Simulation summary

Formula  Space group  Method  Electron effective mass [electron masses]
SiCO4  C2221  r²SCAN  0.54